When V_O with added F near the a-HfO2/a-Al2O3 interface (within non-crystalline Al2O3, 5.0 Å from interface no. 1) is calculated with HSE06 hybrid DFT (remark: one site in one model; not checked against measurements), the binding energy (positive if bound) relative to interstitial F 5.5 Å into the amorphous Al2O3 (Fermi level at the CBM of amorphous HfO2) is -1.65 eV.